Calculated properties

MACE-MPA-0 (machine-learned potential) predicts that a (0001) slab of Mn3 Sn1 (space group P6$_{3}$/mmc) (4.2 Å thin film) has a surface energy per unit area of 1.1 J/m^2.